HSE06 hybrid DFT run on SiO2 on the polar faces of GaN, Ga atom (bonded to 3 N at 1.86 Å; 2.4 Å from the defect's centre; 3.2 Å into the GaN from the interface at the Ga face (0001) of GaN) at an N vacancy (charge +3; 3.9 Å into the GaN from the interface at the Ga face (0001) of GaN) in a stack (remark: one small model of the interface; an unsure alignment) finished: intrinsic-atomic-orbital (IAO) charge of Ga (ground state) = 0.88 e